{"compound": "(100)-oriented rocksalt ZrN surface", "method": "r²SCAN", "remark": "on (100), N next to Zr, H to N and Zr", "NH3 dissociation barrier relative to the adsorbed molecule at the r2SCAN level [eV]": 0.88, "Ea(NH3(g) dissociative adsorption, r2SCAN) [eV]": 0.03, "r2SCAN transition-state energy for NH3 dissociation [eV]": 0.028}
{"compound": "Li5NiNb6O18", "space_group": "P1, No. 1", "method": "r²SCAN", "maximum local magnetic moment [μB]": 1.51, "volume magnetization μ0M [T]": 0.04, "Fermi-level spin polarization magnitude [%]": 97, "energy gain of the FM state over the most stable alternative spin configuration [meV per magnetic atom]": 13}